Computed values

monoclinic hafnium(IV) oxide, Ta substituting for Hf neighboring Sn substituting for Hf (Ta_Hf–Sn_Hf) | PBE0 (remark: some electrons of Sn_Hf–Ta_Hf(-3) may be the host's own) | binding energy (positive if they attract) (Sn_Hf(-2) + Ta_Hf(-1) → Sn_Hf–Ta_Hf(-3)) -0.21 eV